When V6C3O (#146) is calculated with MS0 (remark: doubtful: it includes the strain energy of another functional's geometry), the formation energy is -0.75 eV per atom.
When TaTiVWS8 (#10) is calculated with rev-vdW-DF2, the net spin moment is 0.09 μ_B/atom.
We ran PBEsol on RaCaScPO6 (F-43m) (remark: doubtful) and found that its hole conductivity effective mass (directional harmonic mean) is 1.579 m_0.
When carbon dioxide (#64) is calculated with HSE06+D3(BJ), the theoretical bandgap is 8.37 eV.